DFT results

formula  space group  case  theory  remark  conduction-band effective mass [m_e]
Sb<sub>2</sub>SeSI<sub>2</sub>  #26  -  r2SCAN+rVV10  -  0.33
scandium indium oxide (Sc<sub>5</sub>InO<sub>9</sub>)  #8  -  r2SCAN  -  1.14
KSbSe2  P2/c  -  PBE  -  0.39
HfZrSiGeO<sub>8</sub>  #6  -  r2SCAN+D3(BJ)  doubtful  1.10
W<sub>2</sub>SeTe<sub>3</sub>  #12  -  PBEsol  -  0.44
matlockite-type BaFCl  -  -  PBE  -  0.58
orthorhombic GeS  -  sheet, 3 layers  r2SCAN  -  1.45
InGa<sub>5</sub>P<sub>3</sub>Sb<sub>2</sub>As  #6  -  PBEsol  doubtful: the gap is so narrow that the bands may be inverted  0.04